Computed values

We ran r2SCAN+U on Cu5Mn2(PO4)4(OH)2 [P-1] and found that its average QTAIM charge of Cu is 1.32 e, its average QTAIM charge of Mn is 1.60 e, its average QTAIM charge of H is 0.61 e, its average QTAIM charge of P is 3.87 e and its average QTAIM charge of O is -1.47 e.

We ran r2SCAN on CuFeSe4 (copper iron selenide) [P2_1/c, No. 14] and found that its average QTAIM charge of Cu is 0.53 e, its average QTAIM charge of Fe is 0.96 e and its average QTAIM charge of Se is -0.37 e.